TiBr2 on Al-terminated γ-TiAl(110); optB88-vdW//rev-vdW-DF2 (remark: the same calculation in rev-vdW-DF2 missed its lab check); energy of formation from Ti(s), HBr(g) and H2(g) -4.04 eV
fluorine interstitial (F_i) in a-In-Ga-Zn-O with In:Ga:Zn = 2:1:3, at a site where it rests at charge -1 as a fluoride ion, with F bonded to Ga at 2.00 Å, Zn at 2.05 Å, In at 2.37 Å, Fermi level at the conduction band minimum, against ½F2; DD-PBE0 (remark: a learned potential made the glass; not checked against measurements; one site in one model); energy of formation for charge state -1 -3.18 eV
SiH2OC(CH3)(CHC(CH3)(O)) on NiSi2(111), Si termination; optB88-vdW//rev-vdW-DF2 (remark: the same calculation in rev-vdW-DF2 missed its lab check); energy of formation from CH4(g), H2O(g), SiH4(g) and H2(g) 2.82 eV
Cl on O's site in amorphous In-Ga-Zn oxide (In:Ga:Zn = 1:3:6), at an O site originally bonded to Ga at 1.83 Å, Zn at 1.94 Å, Zn at 1.94 Å, Zn at 2.40 Å, Fermi level at the conduction band minimum, against ½Cl2 and ½O2; r2SCAN (remark: a learned potential made the glass; not checked against measurements; one site in one model; includes a lasting rearrangement of the glass); energy of formation for charge state -1 3.74 eV
MoH(EtCp)2 adsorbed on Mo(110); r²SCAN+rVV10//rev-vdW-DF2 (remark: the same calculation in rev-vdW-DF2 missed its lab check); energy of formation from Mo(s), CH4(g) and H2(g) 11.00 eV
Ta(C2H5)F4 adsorbed on Al-terminated Al3Ta(110); r²SCAN+rVV10//rev-vdW-DF2 (remark: the same calculation in rev-vdW-DF2 missed its lab check; some starts fell apart, so it may be short-lived); E_f (vs. Ta(s), CH4(g), HF(g), H2(g)) -5.38 eV
cyclo[CH2CH2CH2CHCHCH] ring on the Ru/Si termination of CsCl-type RuSi(110); optB88-vdW//rev-vdW-DF2 (remark: the same calculation in rev-vdW-DF2 missed its lab check); E_form using CH4 gas and H2 gas as references 4.86 eV
CNH2* on Ni/Si-terminated NiSi(111); RPBE//rev-vdW-DF2 (remark: the same calculation in rev-vdW-DF2 missed its lab check); formation energy referenced to gas-phase CH4, NH3 and H2 2.16 eV
a-InGaZnO4:O_i, at a site where it rests at charge 0 as a peroxide ion, with O bonded to Ga at 2.00 Å, Zn at 2.28 Å, and O bonded to Ga at 1.93 Å, Zn at 2.14 Å, In at 2.43 Å, Fermi level at the conduction band minimum, against ½O2; HSE06 (relaxed in HSE06) (remark: a learned potential made the glass; not checked against measurements, and a related check on crystals missed; one site in one model; includes a lasting rearrangement of the glass); energy of formation for charge state -2 -0.93 eV
SiCl(CH3)2 adsorbed on Cu(111); rev-vdW-DF2 (remark: this method missed its lab check); energy of formation from CH4(g), SiH4(g), HCl(g) and H2(g) -1.08 eV
CH3CC* on Al/Co-terminated CoAl(110); rev-vdW-DF2 (remark: this method missed its lab check); E_form using CH4 gas and H2 gas as references 2.77 eV
SiOC(CH3)(CHC(CH3)(O)) adsorbed on the Co (0001) facet; r²SCAN+rVV10//rev-vdW-DF2 (remark: the same calculation in rev-vdW-DF2 missed its lab check; some starts fell apart, so it may be short-lived); energy of formation from CH4(g), H2O(g), SiH4(g) and H2(g) 4.13 eV
(N2)_i in amorphous In–Ga–Zn–O (In:Ga:Zn = 5:1:3), adjacent to a void, where the 0 charge state is an intact N2 molecule with one N coordinated to no cation and the other to Zn at 2.48 Å, EF at the conduction band edge, with respect to gaseous N2; HSE06 (relaxed in HSE06) (remark: a learned potential made the glass; not checked against measurements; without dispersion; one site in one model); energy of formation for charge state 0 1.04 eV
fluorine incorporated in place of oxygen in an amorphous In-Ga-O network (In-to-Ga ratio of 2 to 1), on O site, pre-defect bond distances to Ga/In/In = 1.83/2.03/2.11 Å, EC − EF = 0, w.r.t. ½F2 and ½O2; HISS (remark: a learned potential made the glass; not checked against measurements; one site in one model; the ion has left its site, so it's more like an interstitial near a neutral vacancy); energy of formation for charge state -1 0.69 eV
CH3CH2CH2CH2* on Al/Ir-terminated IrAl(110); optB88-vdW//rev-vdW-DF2 (remark: the same calculation in rev-vdW-DF2 missed its lab check); E_form using CH4 gas and H2 gas as references 2.02 eV
TiH(CH3)Cl2 on Al-terminated Al3Ti(110); RPBE//rev-vdW-DF2 (remark: the same calculation in rev-vdW-DF2 missed its lab check); E_f (vs. Ti(s), CH4(g), HCl(g), H2(g)) -2.78 eV